First-principles data

When Co(iPr-dad)2 adsorbed on Si-terminated CoSi2(111) precovered with 2.0 N(CH3)2 per nm² (1.49 nm² cell, iPr-dad: 1,4-diisopropyl-1,4-diazabutadiene) is calculated with RPBE//rev-vdW-DF2 (remark: the same calculation in rev-vdW-DF2 missed its lab check on clean surfaces), the chemisorption or physisorption energy (negative if bound) is 1.04 eV and the coverage-induced change in adsorption energy from the clean surface (positive if weaker) is 0.64 eV.
When the reaction HCl(g) → HCl(surface, split or whole) on initially bare GaAs(110), after adsorbing 2.2 HCl per nm² (1.35 nm² cell) is calculated with rev-vdW-DF2//r²SCAN+rVV10 (remark: r2SCAN+rVV10 missed its lab check on metals), the cumulative average reaction energy up to this coverage, starting from zero is -1.20 eV and the mean energy of reaction for raising the coverage from 0.7 per nm² to this value is -1.24 eV.
When OH adsorbed on Mo(321) with a precoverage of 2.7 CH2CHCH2 nm⁻² (lateral cell area: 1.11 nm²) is calculated with RPBE//rev-vdW-DF2 (remark: the same calculation in rev-vdW-DF2 missed its lab check on clean surfaces), the energy of formation from H2O(g) and H2(g) is -0.85 eV and the coverage-induced change in adsorption energy from the clean surface (positive if weaker) is 0.60 eV.
When an O atom (neighbours Ga at 1.85 Å (which has 4 O), Zn at 1.89 Å (4 O), Zn at 1.92 Å (4 O)) in amorphous In-Ga-Zn oxide (In:Ga:Zn = 1:1:4) (defect-free, quenched sample 5) is calculated with r²SCAN ΔSCF (remark: not checked against measurements; a learned potential made the glass), the oxygen 1s core-level binding energy minus its mean value in the film without defects is -0.17 eV.
When a gain peak (mostly the O-H stretch of OH bonded to Hf) in the infrared difference spectrum (after less before, reacting groups only, field normal to the surface, 20 cm-1 line width) of the step Hf-O-H* + SiH(NMe2)3 → Hf-O-SiH(NMe2)2* + HNMe2 (earlier: HfCl4 binds at O-H and loses Cl as HCl, then H2O replaces the grafted group's Cl with OH, releasing HCl (three times)) on Q³ α-cristobalite SiO2(101) surface (4.9 SiOH nm⁻²) (A_cell = 1.6 nm²) is calculated with r²SCAN+rVV10 (remark: not checked against measurements; the product may have lower forms), the height-matched single-line IR intensity gained per simulation cell is 8.7 km/mol.
When a C atom (bonded to O and 3 C; one of 4 alike) of intact adsorbed Hf(OtBu)4 on Cu(111) (clean surface) (0.67 nm⁻² coverage) is calculated with r²SCAN on r²SCAN+rVV10 geometries (remark: a charge-transfer final state, so the main line may lie higher), the final-state partial charge on C from Bader analysis, including the charge of the core hole is -0.50 e and the screening electrons gained by the adsorbate with the core hole (Bader count, which overstates charge transfer) is 0.43.
We ran r²SCAN+rVV10 on ClF3 adsorbed on chlorinated monoclinic HfO2(-111), with 2.3 terminal Cl and 6.9 bridging Cl per nm² (coverage 0.76 per nm², intact) (remark: partly dissociated, with a bond stretched by over 18%; at best metastable, as a reacted form is lower in r2SCAN+rVV10) and found that its shortest bond from adsorbed Cl to substrate Cl is 2.43 angstrom, its shortest F-Hf bond length between adsorbate and surface is 2.12 angstrom and its largest change in d(Cl–F) from the free to the adsorbed molecule is 0.392 angstrom.
When Al-doped Zn2SnO4 (P4122), 12.5% Al_Zn, 3.1×10²¹ cm⁻³ (neutral dopant in a periodic supercell, site coordinated by 6 O, undoped r2SCAN lattice parameters, without SOC) is calculated with LAK on r²SCAN geometries (remark: not checked against measurements), the E_F relative to the CB edge is 1.840 eV.
We ran r²SCAN on HSE06 geometries on Ca on Zr's site next to interstitial H in monoclinic ZrO2 [P21/c] (charge 0, spin 1/2, about C1 symmetry, nucleus: H with 1 O at 0.98 Å, 1 Ca at 2.21 Å and 1 Zr at 2.45 Å, part of the defect, 3.01 Å from the atom with the most spin) (remark: this charge is never the stable one) and found that its ¹H isotropic hyperfine coupling constant is -0.69 MHz, its electron–nuclear dipolar coupling A_dip of ¹H (A∥ = A_iso + 2A_dip) is 1.94 MHz and its Voronoi spin population of the atom is 0.000 electrons.
When the attack of HF on SiF3-OZr(OH)3 (a cluster representing zirconium silicate) that breaks the Si–O bond in water (3 extra explicit H2O, [etchant] = 1 M, associative pathway) is calculated with ωB97M-V/SMD//B3LYP-D4 (remark: this method missed its lab check; the metal has fewer neighbors than in many solids, so may react far more easily than its film; the metal may hold too few waters; forms with a further bridge, which can be much lower, were left out), the gas-phase ΔE_el part of the activation Gibbs energy at 25 °C is -36.6 kJ mol⁻¹, the solvation contribution to the Gibbs free energy of activation (implicit solvent, 25 °C) is 84.7 kJ mol⁻¹, the ΔZPE‡ at 25 °C is -10.0 kJ mol⁻¹, the thermal enthalpy term ΔH‡_therm of the Gibbs energy of activation at 25 °C is -4.2 kJ mol⁻¹ and the contribution of the entropy of activation to ΔG‡ at 25 °C (−TΔS‡) is 10.7 kJ mol⁻¹.
When the reaction Rh(C2H4)2(acac)* → Rh(CH3C(O)CHC(CH2)O)(C2H4)2* + H* on Rh(111) precovered with 5.1 C2H5 per nm² (1.57 nm² cell, acac: acetylacetonate) is calculated with rev-vdW-DF2 (remark: the barrier may be too high, as the path starts above the reactants' lowest state), the length of the breaking C-H bond in the transition state is 1.62 angstrom, the rigid-slab imaginary frequency at the first-order saddle point, given as a positive number is 928 cm-1, the q_ads(TS), net Bader charge is -0.13 e and the zero-point energy contribution to the forward activation barrier is -0.16 eV.
When an O atom (bonded to 4 In; 2.92 Å from the defect) at an O vacancy with one H 2.5 Å away (charge -1; as H on metal; the missing O was bonded to 4 In; the metals nearest to the vacant site are In at 1.9 Å, In at 2.0 Å, In at 2.0 Å, In at 2.4 Å and In at 3.7 Å) in amorphous indium gallium zinc oxide with an atomic ratio of In:Ga:Zn = 4:1:1 is calculated with r2SCAN meta-GGA (remark: not checked against measurements; a learned potential made the glass; the structure isn't a minimum in HSE06; it may ionize in a larger cell; metals trap two of the electrons, and in HSE06 such forms are almost never as stable as charge +1; includes a lasting rearrangement of the glass; without the cell's charged background, about 0.2 eV higher per unit of positive charge; with the core hole its sign may differ), the O 1s binding energy shift in the initial-state approximation, relative to the O mean in the pristine film is 0.59 eV and the defect-induced initial-state shift in the O 1s binding energy of the same atom is -0.13 eV.
When an O atom (bonded to 1 Ga and 2 Zn; 3.57 Å from the defect) at an O vacancy (charge +2; the missing O was bonded to 2 Ga and 1 Zn; nearest metals Ga at 2.0 Å, Ga at 2.1 Å, Zn at 2.5 Å, Ga at 3.6 Å and Zn at 3.7 Å) in amorphous gallium zinc oxide with an atomic Ga:Zn ratio of 5:1 is calculated with r2SCAN meta-GGA (remark: not checked against measurements; a learned potential made the glass; without the cell's charged background, about 0.2 eV higher per unit of positive charge; with the core hole its sign may differ), the O 1s binding energy shift in the initial-state approximation, relative to the O mean in the pristine film is -0.29 eV and the defect-induced initial-state shift in the O 1s binding energy of the same atom is 0.10 eV.
When a defect pair of fluorine incorporated on the oxygen sublattice and yttrium incorporated on the hafnium sublattice in hafnon (hafnium silicate) (charge -1, spin 1/2, about Cs symmetry, nucleus: Si with 4 O at 1.64 to 1.68 Å, 2.89 Å from the atom with the most spin) is calculated with DD-PBE0 on HSE06 geometries (remark: this charge is never the stable one), the Voronoi spin population of the atom is 0.116 electrons.
We ran r2SCAN meta-GGA on silver incorporated on the cerium sublattice in ceria (CeO2) and found that its Q_Bader(Ag), q = +4 is 1.26 e, its Q_Bader(Ag), q = -1 is 1.20 e, its Q_Bader(Ag), q = -2 is 1.03 e and its Q_Bader(Ag), q = -3 is 0.75 e.
We ran r2SCAN meta-GGA on an O atom (bonded to 2 Ga and 1 Zn; 3.35 Å from the defect) at an O vacancy (charge 0; the missing O was bonded to 2 Ga and 1 Zn; nearest metals Zn at 1.6 Å, Ga at 1.7 Å, Ga at 2.4 Å, Ga at 3.1 Å and Ga at 3.2 Å) in amorphous gallium zinc oxide with an atomic Ga:Zn ratio of 2:1 (remark: not checked against measurements; a learned potential made the glass; with the core hole its sign may differ) and found that its O 1s binding energy shift in the initial-state approximation, relative to the O mean in the pristine film is 0.33 eV and its defect-induced initial-state shift in the O 1s binding energy of the same atom is 0.07 eV.
We ran HSE06 hybrid DFT on interstitial H near the HfO2/Si(001) interface (0.1 Å into the amorphous HfO2 from interface 2, the lower (001) face of Si against HfO2, bonded to 2 Si at charge +1, bonded to 1 Si at charge -1) (remark: one site in one model; a metastable level; its rebonding leaves an atom further out short of a bond; this method missed its lab check) and found that its Fermi level above the amorphous HfO2 VBM at which charge states 0 and -1 have equal formation energy is 3.02 eV and its CTL (0/-1) depth below the a-HfO2 CBM is 2.53 eV.
When the reactant complex of the gas-phase abstraction Rh(C2H4)2(acac) + NH2 → Rh(CH3C(O)CHC(CH2)O)(C2H4)2 + NH3 (doublet; acac: acetylacetonate) is calculated with ωB97X-D3(BJ), the C–H distance (bond broken in the reaction) is 1.10 angstrom, the carbon-hydrogen bond order from Mayer analysis for the bond that the reaction breaks is 0.95, the nitrogen–hydrogen distance for the bond that the reaction forms is 4.54 angstrom and the N-H MBO (bond formed on reaction) is 0.00.
We ran PBEsol (partly with r²SCAN force constants) + T-matrix and Boltzmann transport on arsenic incorporated on the oxygen sublattice in alpha-alumina (uncharged, 1 unpaired spin per defect, 1×10^20 defects per cm³, mean over directions) (remark: the same calculation in r2SCAN missed its lab check; leaves out scattering by the defect's spin or reorientation) and found that its phonon heat conductivity at a temperature of 200 K is 37.3 W/m·K, its phonon heat conductivity at a temperature of 400 K is 18.6 W/m·K and its phonon heat conductivity at a temperature of 600 K is 13.0 W/m·K.
We ran r²SCAN+rVV10//rev-vdW-DF2 on the reaction Co(acac)2* → Co(CH3C(O)CHC(CH2)O)(acac)* + H* on Co/Si-terminated CoSi(100) precovered with 1.9 acac per nm² (1.56 nm² cell, acac: acetylacetonate) (remark: the same calculation in rev-vdW-DF2 missed its lab check on clean surfaces' barriers; the energy of spin polarization is rev-vdW-DF2's; the slab's lower magnetic state isn't used; may be off by tenths of an eV, from the treatment of spin; may be bound too weakly, as this method favours another spin) and found that its activation energy (E_a) relative to the adsorbed reactant state is 0.98 eV.
We ran RPBE on a 5-atom Sn cluster on bare ZrN(100) (lowest form found, unreacted with the surface) (remark: the same calculation in r2SCAN+rVV10 missed its lab check; the program warned about an electronic state) and found that its energy to remove one atom from the cluster as an isolated adatom is 0.05 eV.
We ran r²SCAN-D4/SMD//B3LYP-D4 on the Hf-O bond scission of Hf(OSiH3)2(OH)-OSiH3 by water in aqueous solution, as a cluster model of Hf silicate (hydrolysis pathway, in pure water, 3 extra water molecules treated explicitly) (remark: this method missed its lab check; the change with temperature is unreliable; the metal has fewer neighbors than in many solids, so may react far more easily than its film; the metal may hold too few waters; ωB97M-V's barriers on metals are below measured ones; forms with a further bridge, which can be much lower, were left out) and found that its log₁₀(k_TST/s⁻¹) per bond (pure H₂O, 80 °C) is 4.5 and its log₁₀(k_TST/s⁻¹) per bond (pure H₂O, 160 °C) is 5.9.
We ran r²SCAN-D4//ωB97X-D3(BJ) on the pre-reaction complex of the gas-phase ligand exchange AlF3 + GeH4 → AlHF2 + GeH3F (calculated as a singlet) (remark: not checked against measurements) and found that its H_rel (298 K, separated reactants as zero) is -36.9 kJ mol⁻¹.
We ran r²SCAN+rVV10//rev-vdW-DF2 on AlH2(CH2CHCH2)(ads) → AlH2(ads) + CH2CHCH2(ads) on Ni2Al3(10-11) with Al termination (remark: the same calculation in rev-vdW-DF2 missed its lab check; the barrier may be too low, as DFT didn't follow the whole path) and found that its activation energy (E_a) relative to the adsorbed reactant state is 0.52 eV and its transition-state energy relative to the gas-phase reactant is -2.39 eV.